DFT results

Tricarbonyl(trimethylenemethane)ruthenium adsorbed on a full inhibitor layer of 2,2,6,6-tetramethyl-3,5-heptanedione (enol) (bound by Hthd + OH* → C11H19O2* + H2O; 1.4 per nm²), less one molecule per cell, on a-SiO2 with a surface OH coverage of 4.1 per nm² (surface cell area 1.45 nm²) was studied in transition-state theory on HSE06-D3(BJ)//r2SCAN+rVV10 (remark: not checked against measurements; one patch of a glass that a learned potential made; the slab has a lower form; with estimated vibrations), where its Arrhenius activation energy of molecular desorption (250 °C) equals 0.73 eV, its log10 of the rate constant of molecular desorption in s⁻¹ (150 °C) equals 8.8, its log10 of the rate constant of molecular desorption in s⁻¹ (250 °C) equals 10.5 and its log10 of the rate constant of molecular desorption in s⁻¹ (350 °C) equals 11.6. Within transition-state theory on rev-vdW-DF2//r2SCAN+rVV10, tricarbonyl(trimethylenemethane)ruthenium adsorbed on a full inhibitor layer of aniline (bound by aniline → C6H6N* + ½ H2; 2.0 per nm²), less one molecule per cell, on clean W(110) (surface cell area 1.48 nm²) (remark: not checked against measurements; the adsorbed molecule has taken so much charge that it has all but reacted; with estimated vibrations) is found to have a Arrhenius activation energy of molecular desorption (250 °C) of 5.69 eV, a log10 of the rate constant of molecular desorption in s⁻¹ (150 °C) of -47.5, a log10 of the rate constant of molecular desorption in s⁻¹ (250 °C) of -34.5 and a log10 of the rate constant of molecular desorption in s⁻¹ (350 °C) of -25.7. Within transition-state theory on optB88-vdW//r2SCAN+rVV10, HfCl4 adsorbed on a full inhibitor layer of 1,3-dimethylimidazol-2-ylidene (bound by IMe → C5H7N2* + ½ H2; 3.8 per nm²) on clean Ru(0001) (surface cell area 1.57 nm²) (remark: not checked against measurements; with estimated vibrations) is found to have a Arrhenius activation energy of molecular desorption (250 °C) of 0.52 eV, a log10 of the rate constant of molecular desorption in s⁻¹ (150 °C) of 10.3, a log10 of the rate constant of molecular desorption in s⁻¹ (250 °C) of 11.5 and a log10 of the rate constant of molecular desorption in s⁻¹ (350 °C) of 12.3. Within transition-state theory on ωB97M-V//r2SCAN+rVV10, H2O adsorbed on a full inhibitor layer of acetic acid (bound by AcOH + NH2* → C2H3O2* + NH3; 4.3 per nm²) on a-Si3N4 with 4.3 NH2/nm² and 4.3 NH/nm² (surface cell area 1.16 nm²) (remark: r2SCAN+rVV10 missed its lab check on layers' densities and losses; one patch of a glass that a learned potential made; the slab has a lower form) is found to have a Arrhenius activation energy of molecular desorption (250 °C) of 0.49 eV, a log10 of the rate constant of molecular desorption in s⁻¹ (150 °C) of 10.0, a log10 of the rate constant of molecular desorption in s⁻¹ (250 °C) of 11.1, a log10 of the rate constant of molecular desorption in s⁻¹ (350 °C) of 11.9 and a log10 of the rate constant of molecular desorption in s⁻¹ (450 °C) of 12.4. Within transition-state theory on HSE06-D3(BJ)//r2SCAN+rVV10, trimethoxy(phenyl)silane adsorbed on a-HfO2 with a surface OH coverage of 6.7 per nm² (surface cell area 1.19 nm²) (remark: not checked against measurements; includes a surface proton's move; one patch of a glass that a learned potential made) is found to have a Arrhenius activation energy of molecular desorption (250 °C) of 1.78 eV, a log10 of the rate constant of molecular desorption in s⁻¹ (150 °C) of 0.5, a log10 of the rate constant of molecular desorption in s⁻¹ (250 °C) of 4.6, a log10 of the rate constant of molecular desorption in s⁻¹ (350 °C) of 7.3 and a log10 of the rate constant of molecular desorption in s⁻¹ (450 °C) of 9.3. Within transition-state theory on optB88-vdW//r2SCAN+rVV10, Mo(CO)6 adsorbed on a full inhibitor layer of isopropanol (bound by iPrOH + OH* → C3H7O* + H2O; 3.6 per nm²) on a-Al2O3 with a surface OH coverage of 7.2 per nm² (surface cell area 1.11 nm²) (remark: not checked against measurements; one patch of a glass that a learned potential made; the slab has a lower form; with estimated vibrations) is found to have a Arrhenius activation energy of molecular desorption (250 °C) of 0.50 eV, a log10 of the rate constant of molecular desorption in s⁻¹ (150 °C) of 10.5, a log10 of the rate constant of molecular desorption in s⁻¹ (250 °C) of 11.6 and a log10 of the rate constant of molecular desorption in s⁻¹ (350 °C) of 12.4. Within transition-state theory on rev-vdW-DF2//r2SCAN+rVV10, bis(ethylcyclopentadienyl)ruthenium adsorbed on a full inhibitor layer of hexamethyldisilazane (bound by SiMe3(NHSiMe3) → Si2C6H18N* + ½ H2; 1.7 per nm²), less one molecule per cell, on clean TiN(100) (surface cell area 1.78 nm²) (remark: not checked against measurements; with estimated vibrations) is found to have a Arrhenius activation energy of molecular desorption (250 °C) of 1.04 eV, a log10 of the rate constant of molecular desorption in s⁻¹ (150 °C) of 5.8, a log10 of the rate constant of molecular desorption in s⁻¹ (250 °C) of 8.2 and a log10 of the rate constant of molecular desorption in s⁻¹ (350 °C) of 9.8.